Formula  Space group  Theory  Result
TiRhCuGa  F-43m  HSE06  average DOS within approximately ±0.2 eV of the Fermi level 0.606 states/eV per atom; mean Fermi speed 3.890 10⁵ m/s; VRH shear modulus G 45.04 GPa; Hill-averaged Young's modulus 124.6 GPa; C11 200.4 GPa; C12 165.9 GPa
TaHf2Mo3Al2  C2  rVV10  average DOS within approximately ±0.2 eV of the Fermi level 1.101 states/eV per atom
trigonal GaB₂Sb₃  No. 156  PBEsol  formation energy 0.35 eV/atom
tetragonal Ga₄PAsSb₂  No. 115  SevenNet-l3i5 (machine-learned potential)  formation energy -0.22 eV/atom